Computed values

DFT (PBEsol) run on KScSeTe (R3m), neutral Te-on-Se antisite, 28-atom cell, from the pure elements finished: formation energy = 0.8 eV
SCAN+rVV10 run on CaMg3Al8 (P3m1), Vac_Al⁰ defect (site 4 of 4), 36-atom supercell, referenced to the pure elements (remark: doubtful: it includes the strain energy of another functional's geometry) finished: formation energy = 0.6 eV
DFT (PBEsol) run on Sr3InCrO6 (R-3c), Cd_In defect, 1 in every 4 substituted (remark: not the ground state) finished: net spin moment of the cell = 11 μB, largest spin moment on one atom = 2.308 μB
r2SCAN+rVV10 run on BaSc2ZrO6 (Pmn2_1), Y_Ba defect, 1 in every 4 substituted (remark: doubtful: it includes the strain energy of another functional's geometry) finished: substitution energy = 0.2 eV
TM run on RuPtZnAl (F-43m), (110) slab, 17.0 Å thick film finished: work function = 4.9 eV
optB88-vdW run on Ti2In5 (P4/mbm), Nb_In defect (site 2 of 2), doped with 10% niobium finished: density of states within about 0.4 eV of the Fermi level = 0.776 states/eV per atom
hybrid DFT (HSE06) run on F1 K1 O6 Te3 (R-3), K-site Rb, 1/4 substitution finished: substitution energy = 0.0 eV
PET-MAD-S 1.6 (machine-learned potential) run on Mg3Zr2TaZn3Sn3 (P-1) finished: formation energy = -0.2 eV/atom